DFT results

| formula | space group | case | method | remark | result |
|---|---|---|---|---|---|
| reaction [Mn(C6H4O2)(H2O)4](aq) ⇌ [Mn(C6H4O2)(OH)(H2O)3]⁻(aq) + H⁺(aq) | - | ligand, in any protonation state: catecholate | PBE0-D3(BJ)/SMD//B3LYP-D4 with 12 explicit outer waters | the same calculation in ωB97M-V/SMD missed its lab check; the method's mean absolute error on like measurements is 2.2 log units | pKa at 25 °C 9.2 |
| o-HfO2 | Pca21, #29 | complex of Mg replacing Hf and F replacing O, charge 0, spin 1/2, on the O site with 3 Hf at a mean 2.10 Å, about C1 symmetry, nucleus: O with 2 Hf at 2.00 to 2.09 Å and 1 Mg at 2.16 Å, 2.62 Å from the atom with the most spin | HSE06 | this charge is never the stable one; the electron may be partly the host's own | principal ¹⁷O hyperfine value (smallest in size) -0.97 MHz; principal ¹⁷O hyperfine value (middle in size) -1.22 MHz; principal ¹⁷O hyperfine value (largest in size) -26.3 MHz; core-polarization part of the isotropic ¹⁷O hyperfine coupling 6.87 MHz |
| pristine Rh(111) | - | ordered monolayer of the thiol C11H24OS (R-SH → RS* + ½ H2, R = 11-hydroxyundecyl), 5.36 molecules per nm², 1 per cell | rev-vdW-DF2 | - | number of gauche bonds in the tails 0 per cell; mean number of bonds to the surface 3 per molecule; mean bond length from the molecule's S to the surface's Rh 2.44 Å |
| monoclinic ZrO2 | P21/c | S migration by the interstitial mechanism, path: the lowest for long-range travel within one plane, charge +2 | r2SCAN | a rival form or path lies close; not checked against measurements | lowest principal value of the saddle's elastic dipole less the ground state's orientation average (positive if it expands the crystal) 3.0 eV; middle principal value of the saddle's elastic dipole less the ground state's orientation average (positive if it expands the crystal) 13.4 eV; highest principal value of the saddle's elastic dipole less the ground state's orientation average (positive if it expands the crystal) 22.6 eV |
| HBr-adsorbed rutile TiO2(110) (surface density 5.2 HBr nm⁻², no preadsorbed species) | - | removal of one surface atom as TiBr4(g), 1.15 nm² cell | RPBE//r2SCAN+rVV10 | not checked against measurements; a rebuilt layer, which a real surface needn't reach; an upper bound; sensitive to the slab's thickness | removal energy (at the easiest site found, with any ligands taken from the surface) -0.82 eV |
| vacuum-separated Hf0.5Zr0.5O2 (001) slab containing 6 cation planes and constructed from the tetragonal structure (space group P42/nmc) | - | indexed on a 3.6 × 3.6 × 5.2 Å cell, Hf and Zr in alternate planes, with 2 × (O replaced by 2 F) on each face per 26 Å² cell | r2SCAN on r2SCAN+rVV10 geometries | not checked against measurements; the bare film is only metastable; it may have no barrier to the lower form; only metastable | energy change from the bare film (per O replaced by 2 F, taking up HF and giving off H2O, negative if favorable) -1.954 eV |
| O on N's site with added H near the interface of Al2O3 on GaN(0001) | - | 6.2 Å into the GaN from interface 2, the N face, (000-1), of GaN against Al2O3 | HISS | one site in one model; not checked against measurements | binding energy (positive if bound) relative to a free H atom (charge +1 before and after) -0.70 eV |
| SiC | F-43m | interstitial Li at the perfect screw dislocation, Burgers vector 1/2⟨110⟩, line along ⟨110⟩, core structure: glide set, reconstructed with a double period, one defect per 12.3 Å of line | HSE06 on r2SCAN geometries | the same calculation in r2SCAN missed its lab check in Si | binding energy to the dislocation (positive if they attract, Fermi level 0.49 eV above the valence band) 0.71 eV; binding energy to the dislocation (positive if they attract, Fermi level 2.23 eV above the valence band) 1.30 eV |
| monoclinic HfO2(001) on amorphous SiO2 | - | Hf atom (bonded to 6 O at 1.90 to 2.42 Å; 2.1 Å from the defect's centre; 1.5 Å into the monoclinic HfO2 from the interface) at an O vacancy (charge 0; 3.4 Å into the monoclinic HfO2 from the interface) in a stack | r2SCAN ΔSCF on HSE06 geometries | atoms' shifts narrowly missed their lab check; one small model of the interface; the frozen core made Hf's shifts 21% too large in test molecules | core-level Hf 4f binding-energy shift (relative to the mean line inside the monoclinic HfO2 without the defect) -0.96 eV |
| extra oxygen atom in an interstitial position near the SiO2/SiC(11-20) boundary (4H polytype) | - | 1.7 Å into the 4H-SiC from interface 2, bonded to 3 Si at charge +2, bonded to 1 C + 1 Si at charge -2 | HSE06 | one site in one model; includes a wider rearrangement of the stack; the defect moves or rebonds away from this site; not converged with the cell's size; this method missed its lab check | transition level above valence band of 4H-SiC (+2/0) 0.83 eV; transition level below conduction band of 4H-SiC (+2/0) 2.30 eV; transition level above valence band of amorphous SiO2 (+2/0) 2.94 eV; transition level below conduction band of amorphous SiO2 (+2/0) 4.53 eV |
| bare Ir(111) surface | - | band of the antisymmetric C-H stretch of CH2 bonded to C and Ir (one mode per cell) at the reacting site after the step Pt(MeCp)Me3 → C9H15Pt* + H* (Pt(MeCp)Me3 dissociates at a C-H bond of the ring's methyl), 1.0 nm² cell | PBEsol | such values missed their lab check in r2SCAN+rVV10; the product may have lower forms | harmonic wavenumber 3067 cm-1 |
| bixbyite In2O3 | Ia-3 | Re on In's site, on the In site with 6 O neighbours at a mean 2.19 Å, net spin 0 μB at charge +4 and 1 μB at charge +3 | HISS | such barriers missed their lab check, and real ones can be far lower | classical capture barrier from the configuration-coordinate curves (electron capture at charge +4) 0.85 eV; Marcus capture barrier (electron capture at charge +4) 0.85 eV |
| a-InGaO (In:Ga = 1:5) | - | O atom (bonded to 3 Ga; 2.95 Å from the defect) at an O vacancy with two H 4.2 and 7.2 Å away (charge +2; as one H on metal and a hydroxyl; the missing O was bonded to 3 Ga; the metals nearest to the vacant site are Ga at 1.9 Å, Ga at 2.2 Å, Ga at 2.3 Å, Ga at 3.0 Å and Ga at 3.0 Å) | LAK on r2SCAN geometries | such values missed their lab check; a learned potential made the glass | quadrupole coupling C_Q of ¹⁷O 6.75 MHz |
| NH-terminated TiN(111) (1 ML of NH on the sites of the next N layer) | - | Zr atom (in C6H18N3Zr; bonded to 3 N, and to 3 N of the surface) of the adsorbed product of the step N-H* + Zr(NMe2)4 → N-Zr(NMe2)3* + HNMe2, coverage 1.08 per nm² | RPBE ΔSCF on r2SCAN+rVV10 geometries | its lab check passed, but had no case like this; an idealized termination; its calibration, in a metal, may not carry over; the product may have lower forms; less sure for a transition metal in a compound | core-level Zr 3d5/2 binding energy (from the Fermi level, calibrated to one measured line) 180.47 eV |
| BiSbTe3 | P2/m, #10 | vanadium replacing Bi, an ordered alloy, with the pure elements as reservoirs | r2SCAN+rVV10 with HSE06 band edges | an unsure finite-size correction; not checked against measurements | formation energy with Fermi level in mid gap -0.51 eV; most stable charge with Fermi level in mid gap -1 e |
| breakdown of Pt(CH3)2(CO)2 already adsorbed on platinum (111) into Pt(CH3)(CO)2* and CH3* | - | - | harmonic transition-state theory on optB88-vdW//rev-vdW-DF2 | the same calculation in rev-vdW-DF2 missed its lab check on barriers | log10 of the forward rate constant in s⁻¹ (200 °C) 4.5; log10 of the forward rate constant in s⁻¹ (300 °C) 5.9; log10 of the forward rate constant in s⁻¹ (400 °C) 6.9; log10 of the reaction probability per collision from the gas (300 °C) 0.0 |
| gallium phosphide GaP | - | Ir replacing Ga, net spin 0 μB at charge +2 and 1 μB at charge +1 | r2SCAN | such energies were too low in their lab check | vertical emission energy if radiative (electron capture at charge +2) 1.60 eV; vertical photoionization energy (hole release from charge +2) 0.25 eV |
| amorphous InGaZnO_x (In/Ga/Zn molar ratio 5/1/3) | - | Ga atom (bonded to 4 O; 3.34 Å from the defect) at an O vacancy (charge +2; the missing O was bonded to 2 In and 1 Ga; nearest metals In at 1.4 Å, In at 2.5 Å, Zn at 2.9 Å, Ga at 3.0 Å and Zn at 3.3 Å) | r2SCAN | not checked against measurements; a learned potential made the glass; includes a lasting rearrangement of the glass; without the cell's charged background, about 0.2 eV higher per unit of positive charge; with the core hole its sign may differ | initial-state Ga 1s binding-energy shift (relative to its element's mean in the defect-free film) 0.16 eV; initial-state Ga 1s binding-energy shift (relative to the same atom without the defect) -0.32 eV |
| bare Ru(0001) surface | - | band of the symmetric C-H stretch of CH3 bonded to O (one mode per cell) at the reacting site before the step OMe* → H2C=O* + H* (earlier: OMe is adsorbed alone), 1.0 nm² cell | PBEsol | such values missed their lab check in r2SCAN+rVV10 | harmonic wavenumber 2931 cm-1 |
| MgO | Fm-3m | B on Mg's site next to B on Mg's site, charge -1, C2v symmetry, local vibrational mode: the highest of 5, shared by the defect's B and B | r2SCAN | its lab check passed, but had no case like this | harmonic wavenumber 1429 cm-1; harmonic wavenumber (¹⁰B in place of ¹¹B at both of the defect's B) 1494 cm-1 |
| amorphous InGaZnO_x (In/Ga/Zn molar ratio 2/1/3) | - | O atom (bonded to 2 In and 1 Zn; 1.84 Å from the defect) at interstitial H (charge +1; as a hydroxyl; nearest metals Zn at 2.3 Å, Ga at 2.5 Å, Ga at 2.6 Å, In at 2.6 Å and In at 2.9 Å) | LAK on r2SCAN geometries | such values missed their lab check; a learned potential made the glass; the sign means little, as η is near 1 | quadrupole coupling C_Q of ¹⁷O -3.75 MHz |
| reaction Cu(cyclo[CH2CH2CHCHCH2CHCHCH])* → Cu* + cyclo[CH2CH2CHCHCH2CHCHCH]* on Al/Cu-terminated θ-CuAl2(101) | - | - | harmonic transition-state theory on r2SCAN+rVV10//rev-vdW-DF2 | the same calculation in rev-vdW-DF2 missed its lab check on barriers; the saddle has no imaginary mode on a rigid slab; the surface itself rearranges | log10 of the forward rate constant in s⁻¹ (200 °C) 7.7; log10 of the forward rate constant in s⁻¹ (300 °C) 8.4; log10 of the forward rate constant in s⁻¹ (400 °C) 8.9; log10 of the backward rate constant in s⁻¹ (300 °C, per site at unit coverages) 9.0 |
| formation of NiCl2* and CH3N(CH3)CH2CHN(CH3)CH3* from Ni(CH3N(CH3)CH2CHN(CH3)CH3)Cl2* on NiAl(110) terminated by both Al and Ni atoms | - | - | rev-vdW-DF2 | - | magnitude of the transition state's imaginary frequency (rigid slab) 145 cm-1; net Bader charge on the adsorbate in the transition state -2.01 e; zero-point correction to the forward barrier -0.06 eV |
| RuF3 adsorbate on the Al/Ru-terminated RuAl(110) facet | - | - | RPBE//rev-vdW-DF2 | the same calculation in rev-vdW-DF2 missed its lab check on binding energies | harmonic free energy of adsorption at 10 Pa (200 °C) -2.51 eV; harmonic free energy of adsorption at 10 Pa (300 °C) -2.20 eV; harmonic free energy of adsorption at 10 Pa (400 °C) -1.90 eV |
| zinc-blende ZnS | - | complex of a S vacancy and Na replacing Zn, charge +1, atom: S with 3 Zn at 2.28 to 2.30 Å and 1 Na at 2.63 Å, 2.6 Å from the defect | r2SCAN ΔSCF | such values missed their lab check, which had only other elements | core-level S 2p binding-energy shift (relative to the perfect crystal) -0.29 eV; initial-state part of the S 2p shift (relative to the perfect crystal) -0.40 eV; final-state (screening) part of the S 2p shift (relative to the perfect crystal) 0.11 eV |
| pristine Ti(0001) | - | surface Ti atom (bonded to H and 9 Ti, and to O of the adsorbate; 0.1 Å above the adsorbate-free surface's top heavy atom; one of 2 alike) beside reacted iPrOH (split into C3H7O (on Ti) and H (on Ti)), coverage 0.84 per nm² | PBEsol ΔSCF on r2SCAN+rVV10 geometries | its lab check passed, but had no case like this; other products may be lower | core-level Ti 2p3/2 binding energy (from the Fermi level, calibrated to one measured line) 453.92 eV; core-level Ti 2p3/2 binding-energy shift (relative to the substrate's own line) 0.19 eV |
| amorphous In-Ga-Zn oxide (In:Ga:Zn = 5:1:6) | - | In atom (neighbours O at 2.06, 2.11, 2.14, 2.15 and 2.19 Å; nearest metal Zn at 3.12 Å), defect-free, quenched sample 5 | r2SCAN | not checked against measurements; a learned potential made the glass | initial-state In 1s binding-energy shift (relative to its element's mean in the defect-free film) -0.16 eV |
| a-InGaZnO4 | - | O atom (bonded to 1 In, 1 Ga and 1 Zn; 3.55 Å from the defect) at an O vacancy holding one H (charge -1; as H on metal; the missing O was bonded to 2 In and 2 Zn; nearest metals Zn at 1.8 Å, Zn at 2.0 Å, In at 2.1 Å, In at 2.6 Å and Zn at 3.8 Å) | LAK on r2SCAN geometries | such values missed their lab check; a learned potential made the glass; it may ionize in a larger cell; metals trap two of the electrons, and in HSE06 such forms are almost never as stable as charge +1; the sign means little, as η is near 1 | quadrupole coupling C_Q of ¹⁷O -4.06 MHz |
| GaAs | F-43m | O on As's site at the Ga core of the Lomer edge dislocation, Burgers vector 1/2⟨110⟩, line along ⟨110⟩, glide plane (001), core structure: 5/7 ring, one defect per 16.0 Å of line | HSE06 on r2SCAN geometries | not checked against measurements; the crystal between the cell's cores is strongly sheared | most stable charge state (at the core, Fermi level 47% of the way up the gap) 1 e; most stable charge state (in the bulk, Fermi level 47% of the way up the gap) 1 e; transition level above the bulk valence band (+1/-1, in the bulk) 0.97 eV |
| rutile GeO2 | P42/mnm, #136 | complex of Si replacing Ge and As replacing Ge, in its lowest form at each charge | r2SCAN | not checked against measurements | relaxation volume (charge -1, Fermi level at the valence band top) 6.0 Å³; relaxation volume (charge -1, Fermi level at the conduction band bottom) -2.2 Å³; slope of the formation energy with tensile biaxial strain in the (001) plane (charge -1, Fermi level at the valence band top) -80 meV/%; slope of the formation energy with tensile strain under uniaxial stress along [100] (charge -1, Fermi level at the valence band top) -21 meV/% |
| β-Si3N4 | - | complex of Ti replacing Si and C replacing Si, charge -3, spin 1/2, about C1 symmetry, nucleus: Si with 4 N at 1.67 to 1.76 Å, 3.32 Å from the atom with the most spin | DD-PBE0 on HSE06 geometries | the isotropic part lacks core polarization | isotropic ²⁹Si hyperfine coupling a -22.5 MHz; axial ²⁹Si hyperfine coupling b (A∥ = a + 2b) -1.42 MHz |
| clean α-Al2O3(0001) | - | C atom (bonded to 2 H, and to O and Al of the surface) of intact adsorbed CH2, coverage 0.73 per nm² | HSE06 ΔSCF on r2SCAN+rVV10 geometries | - | core-level C 1s binding energy (from the vacuum level of the adsorbate-free surface, calibrated to one measured line) 289.80 eV |